At the DFT (r2SCAN) level, TiRhGe (titanium rhodium germanide) (Pnma, orthorhombic) shows a formation energy of -0.82 eV/atom. According to r²SCAN+U, Al<sub>2</sub>NiBe<sub>2</sub>GeO<sub>8</sub> (Pmc2<sub>1</sub>, orthorhombic) has a computed band gap of 4.42 eV. According to r²SCAN+D4, LaGeSe<sub>3</sub> (P2<sub>1</sub>/c, monoclinic) has an exfoliation energy of 29.1 meV/Å² and an exfoliation energy without the dispersion term of 15.3 meV/Å². At the DFT (r2SCAN) level, ZnTh<sub>2</sub>N<sub>2</sub> (zinc thorium nitride) (I4/mmm, tetragonal) shows a density of 8.71 g/cm³, an energy above competing phases of 76 meV/atom, a cohesive energy of 5.93 eV/atom and a states at Fermi level of 0.26 per eV per atom. According to DFT (r2SCAN), LiLa<sub>2</sub>CoO<sub>6</sub> (lithium lanthanum cobalt oxide) (I4/m, tetragonal) has a volume of 11.1 Å³/atom. At the DFT (r2SCAN) level, Ta31Sb5Se4 (P4) shows a volume of 18.9 Å³/atom. At the DFT (r2SCAN) level, IrBi2 (P31m) shows a volume of 26.5 Å³/atom. According to r²SCAN+rVV10, the (0 1 -2) surface plane of Cs<sub>6</sub>Pb<sub>5</sub>InBr<sub>18</sub> (cesium lead indium bromide) (P-1, triclinic) (remark: perhaps lowered by a distortion) has a surface energy of 0.23 J/m2. According to r²SCAN+rVV10, Co<sub>4</sub>P<sub>3</sub>S (Pm, monoclinic) has a net magnetic moment of 0.25 μB/atom. According to r²SCAN+U ΔSCF, scaled to measurement, Li4Sr2YAlSiN6 (Cm) has an estimated energy of Ce³⁺'s lowest 4f-5d absorption of 1.78 eV. At the r²SCAN+U, scaled to measurement level, Ca<sub>3</sub>CdF<sub>8</sub> (calcium cadmium fluoride) (Pm-3m, cubic) shows an energy of Mn²⁺'s emission from r2SCAN+U of 2.37 eV. According to DFT (PBEsol), LiSr<sub>2</sub>S<sub>2</sub>O<sub>9</sub>H (P3<sub>1</sub>, trigonal) has a net magnetic moment of 0.00 μB/atom. According to DFT (r2SCAN), ScZrCo<sub>2</sub>Si<sub>2</sub> (scandium zirconium cobalt silicide) (P2<sub>1</sub>/m, monoclinic) has a mean energy of a set of vacancies of 2.53 eV. According to hybrid DFT (HSE06), Ba2LaAlO5 (Pbcm) has a computed least direct gap of 5.33 eV, a density of 6.05 g/cm³ and an energy above competing phases of -8 meV/atom. At the RPBE level, the (0 0 1) surface plane of Ba-Ga compound Ba<sub>2</sub>Ga (Pnma, orthorhombic) (remark: relaxed again to a volume 12% larger than its try's) shows an adsorption energy of N by RPBE of -0.63 eV. According to DFT (r2SCAN), the (1 1 0) surface plane of Pd<sub>8</sub>NaCs<sub>15</sub>I<sub>16</sub>Cl<sub>32</sub> (C2, monoclinic) has a surface energy of 0.11 J/m2. At the r²SCAN+rVV10 level, ordered WTe<sub>0.5</sub>Se<sub>1.5</sub> (Pm, monoclinic) shows a density of 9.03 g/cm³, an energy above competing phases of 34 meV/atom, a cohesive energy of 5.00 eV/atom and a states at Fermi level of 0.12 per eV per atom. At the an independent-particle absorption spectrum (r²SCAN, shifted to HSE06's gap) level, CuGa<sub>2</sub>O<sub>6</sub>P (C2/c, monoclinic) (gap: HSE06, wavelength: 589, thickness: 500) shows a computed height of the onset of absorption above the band gap of 1.75 eV, a refractive index at 589 nm of 1.55 and a birefringence at 589 nm of 0.113. According to DFT (r2SCAN), BaCN<sub>2</sub> (I4/mcm, tetragonal) has a formation energy of -0.94 eV/atom. As measured, BaCN2 (phase not stated) has a formation enthalpy of -63.6 kcal/mol, or -0.689 eV/atom (298 K). According to r²SCAN+rVV10, the W-Cr-Zn-Al compound W<sub>2</sub>CrZn<sub>3</sub>Al<sub>6</sub> (P2<sub>1</sub>/m, monoclinic) has a net magnetic moment of 0.00 μB/atom. According to r²SCAN+rVV10, Y<sub>2</sub>Te<sub>5</sub>O<sub>13</sub> (P-1, triclinic) has a bulk modulus of 47 GPa. According to DFT (r2SCAN), the (1 1 1) surface plane of Mg<sub>4</sub>Rh<sub>7</sub>P<sub>6</sub> (magnesium rhodium phosphide) (Im-3m, cubic) has an adsorption energy of O by r2SCAN of 0.08 eV, an adsorption energy of CO by r2SCAN of -1.41 eV and an adsorption energy of O less that of CO by r2SCAN of 1.50 eV. At the DFT (r2SCAN) level, K<sub>4</sub>W<sub>4</sub>O<sub>13</sub> (potassium tungsten oxide) (P4/mmm, tetragonal) shows a formation energy of -2.35 eV/atom. At the DFT (r2SCAN) level, the (2 1 0) surface plane of YHfTaO<sub>6</sub> (yttrium hafnium tantalum oxide) (Pna2<sub>1</sub>, orthorhombic) (against: SiC) (remark: about 0.8 eV more on a face of like energy) shows a semilocal ionisation energy of 6.70 eV and a semilocal electron affinity of 1.77 eV.